First-principles data

[r²SCAN] K₂NaCoH₆ [No. 225]: mean Bader atomic volume of potassium = 19.4 Å^3, mean Bader atomic volume of sodium = 10.0 Å^3, mean Bader atomic volume of cobalt = 11.5 Å^3, mean Bader atomic volume of hydrogen = 9.9 Å^3
[r2SCAN+rVV10] NaAg₂TcCl₈ [No. 10]: mean Bader atomic volume of sodium = 8.8 Å^3, mean Bader atomic volume of silver = 18.4 Å^3, mean Bader atomic volume of technetium = 12.3 Å^3, mean Bader atomic volume of chlorine = 27.9 Å^3
[r²SCAN] Hf4CuInN2 [P-6m2]: mean Bader atomic volume of hafnium = 14.1 Å^3, mean Bader atomic volume of copper = 20.8 Å^3, mean Bader atomic volume of indium = 25.4 Å^3, mean Bader atomic volume of nitrogen = 11.9 Å^3
[r²SCAN] Co3Rh [Pmm2]: mean Bader atomic volume of cobalt = 10.8 Å^3, mean Bader atomic volume of rhodium = 14.8 Å^3
[r²SCAN] Zr₂Ti₄In₃N₃ [No. 15]: mean Bader atomic volume of zirconium = 14.4 Å^3, mean Bader atomic volume of titanium = 10.6 Å^3, mean Bader atomic volume of indium = 25.4 Å^3, mean Bader atomic volume of nitrogen = 12.2 Å^3
[r²SCAN] Zr4PtGa3 [Pmm2]: mean Bader atomic volume of zirconium = 15.7 Å^3, mean Bader atomic volume of platinum = 26.9 Å^3, mean Bader atomic volume of gallium = 21.6 Å^3
[r2SCAN+rVV10] Sr4SCl6 [P42/nmc]: mean Bader atomic volume of strontium = 19.1 Å^3, mean Bader atomic volume of sulfur = 43.9 Å^3, mean Bader atomic volume of chlorine = 33.7 Å^3
[r²SCAN] Ti3MoC3 [Cmcm]: mean Bader atomic volume of titanium = 8.4 Å^3, mean Bader atomic volume of molybdenum = 17.4 Å^3, mean Bader atomic volume of carbon = 12.0 Å^3